Computed values

formula, space group, case, theory, remark, theoretical VBM–CBM gap [eV]
Ag4Ge2S4TeSe, Cm, +1% biaxial strain in the (001) plane, DFT-HSE06, -, 1.43
TaTi₃V₆W₂, R3̄m, ordered R3̄m structure with 38% unlike-atom pairs, DFT-HSE06, -, 0.00
In2Ga2Al3Sb7, R3m, -, DFT-HSE06, -, 0.57
ordered Ti₁.₅Hf₁.₅C₂, P3m1, at the lattice parameters of Ti₃V₃C₄, HSE03, -, 0.00
TiPt₃Au₂, Cmmm, -, DFT (LDA), -, 0.00
In₆WO₁₂, R3̄, -, DFT-r2SCAN, -, 2.67
Ta₅Rh, Cmmm, uniaxially strained by +3% along [100], DFT-HSE06, -, 0.00
Al7PAs2Sb4, R3m, -, r²SCAN+D4, -, 0.75
ordered In₀.₄Ga₀.₄Al₀.₂Sb, C222₁, -, DFT-HSE06, -, 0.76
Co₂Al₃, P3̄m1, +2% equibiaxial strain in (112̄0), HSEsol, -, 0.00
FeNb₂Se₆, C2/m, -, HISS, -, 0.00
ordered Ga₀.₂Al₀.₈P₀.₂As₀.₈, R3m, +3.38% shear deformation between [11̄00] and [112̄0], DFT-HSE06, -, 1.75
Si₂H₂Cl₄, P2₁/c, uniaxially strained by +1% along [001], RS-DDH, -, 7.47
Ba₂ZrSTe₂Se, Immm, -, DFT (LDA), -, 0.00
ZrNbCAs, P3m1, -, r²SCAN-L, -, 0.00
C2A (Ca₂Al₂O₅), Immm, -, GW (G₀W₀@PBEsol), -, 4.31
PtP, R-3m, -, DFT-HSE06, -, 0.00
LaPtBiO, P4/nmm, -, WC, -, 0.00
Mn₃N, P6₃22, -0.8% equibiaxial strain in (101̄0), DFT-HSE06, -, 0.00
CdGeCl₆, R3̄, at the lattice parameters of CdSnCl₆, DD-r²SCANH, -, 3.53
Ir₃Co, C2/m, "spiral magnetic structure, 120° turn angle", DFT (LDA), -, 0.00
ThCr2Si2-type BaRh₂As₂, -, uniaxially strained by -1% along [001], DFT-r2SCAN, -, 0.00
Li₂TeBr₆, R3̄, -, rev-vdW-DF2, -, 2.46
BaOsF₆, R3̄m, pressurized to 10 GPa, DFT (LDA), -, 0.00
PbSn2ZnTe4, Pmm2, at 1.5 GPa, TASK, -, 0.00
NbRu₄Al₃, Cmmm, +1.6% equibiaxial strain in (100), TPSS, -, 0.00
SrCuInS₃, Cmcm, uniaxially strained by -1.5% along [001], DFT-r2SCAN, -, 0.84
Ir₄Ni₅, I4/mmm, -, DFT-r2SCAN, -, 0.00
Mg₂CdHg₃O₆, C2/m, -, evGW0@PBEsol, -, 3.01
Al5PAs3Sb, C222, C2 order with 40% unlike pairs, mBJ, doubtful: a label or description may not fit the structure that was computed, 1.70
PtNb₂S₆, C2/m, pressurized to 3 GPa, TM, -, 0.00
Mn₆Te₅S, R3, -, r²SCAN+rVV10, -, 0.93